Compound	Functional	Remark	ΔE_r (each adsorbed species calculated separately) [eV]
reaction Mo(PhMe)* + O* → Mo(cyclo[C(CH2)CHCHCHCHCH])* + OH* on Mo(110)	optB88-vdW//rev-vdW-DF2	this method puts whole depositions too far uphill	0.47
CH₃CH(CH₃)O* → CH₃C(CH₃)O* + H* on Ru(0001)	rev-vdW-DF2	not checked against measurements	0.11